PET-MAD-S 1.6 (machine-learned potential) gives monoclinic cobalt monogermanide (space group C2/m, #12) a volume of 12.9 Å³/atom.